Simulation summary

When the fluorine-chlorine pair (F_O–Cl_O) in α-aluminum(III) oxide (q = +1, S = 1/2, approximately C1 symmetry) is calculated with DD-PBE0 on HSE06 geometries (remark: this charge is never the stable one), the total spin population on the Al atoms is 0.53 electrons, the total spin population on the Cl atoms is 0.02 electrons, the total spin population on the F atoms is 0.15 electrons and the total spin population on the O atoms is 0.30 electrons.